compound & space group & method & energy relative to the Fm-3m structure [meV/atom] \\
\hline
Na$_{2}$S & P6$_{3}$/mmc, No. 194 & PBEsol+D3(BJ) & 49.29 \\